{"compound": "HfWTi2O8", "space_group": "C222", "system": "neutral Ti-site vacancy (V_Ti), 36-atom cell, chemical potentials of the pure elements", "method": "LDA", "remark": "doubtful: it includes the strain energy of another functional's geometry", "defect formation energy [eV]": 3.3}
{"compound": "ordered In0.375Ga0.625P0.875As0.125", "space_group": "Pmm2", "system": "neutral In-on-P antisite defect (In_P) (site 1 of 7), 32-atom cell, chemical potentials of the pure elements", "method": "OFR2", "remark": "doubtful: it includes the strain energy of another functional's geometry", "defect formation energy [eV]": 2.5}
{"compound": "ordered In0.125Ga0.75Al0.125P", "space_group": "P1", "system": "neutral Ga-site vacancy (V_Ga) (site 4 of 6), 32-atom cell, chemical potentials of the pure elements", "method": "PET-OMat-S+D3(BJ) (machine-learned potential)", "defect formation energy [eV]": 2.7}
{"compound": "ordered Cd0.25Hg0.5Zn0.25Te", "space_group": "P1", "system": "neutral Te interstitial (Te_i), 32-atom cell, chemical potentials of the pure elements", "method": "PET-MAD-S 1.6 (machine-learned potential)", "defect formation energy [eV]": 1.6}
{"compound": "Cd3Hg3S2Te4", "space_group": "Pm", "system": "neutral Cu interstitial, 24-atom cell, from the pure elements", "method": "GGA-PBEsol", "defect formation energy [eV]": 1.0}
{"compound": "Cd6HgSe7", "space_group": "R3m", "system": "neutral Li at an interstitial site (Li_i), 42-atom cell, chemical potentials of the pure elements", "method": "GGA-PBEsol", "defect formation energy [eV]": -0.7}
{"compound": "Cu3In7", "space_group": "Im-3m", "system": "neutral In-on-Cu antisite defect (In_Cu), Cu-rich environment, 40 atoms per supercell", "method": "r²SCAN", "defect formation energy [eV]": 0.8}
{"compound": "Ge2Si13C", "space_group": "Cm", "system": "neutral Si-site vacancy (V_Si) (site 10 of 13), 32-atom cell, chemical potentials of the pure elements", "method": "r²SCAN", "remark": "doubtful: it includes the strain energy of another functional's geometry", "defect formation energy [eV]": 3.1}
{"compound": "La2Rh4AlGe3", "space_group": "P-4m2", "system": "neutral Al interstitial, 30-atom cell, from the pure elements", "method": "rev-vdW-DF2", "remark": "doubtful: it includes the strain energy of another functional's geometry", "defect formation energy [eV]": 2.2}
{"compound": "Zr4IrPt", "space_group": "P4/mcc", "system": "neutral Ir-site vacancy (V_Ir), 24-atom cell, chemical potentials of the pure elements", "method": "r²SCAN", "defect formation energy [eV]": 3.6}
{"compound": "InGaAsSb", "space_group": "Pmn21", "system": "neutral As vacancy, 32-atom cell, from the pure elements", "method": "GGA-PBEsol", "defect formation energy [eV]": 2.3}
{"compound": "Ge3Si2C3", "space_group": "Fmm2", "system": "neutral Si-site vacancy (V_Si), 64-atom cell, chemical potentials of the pure elements", "method": "GGA-PBEsol", "defect formation energy [eV]": 2.6}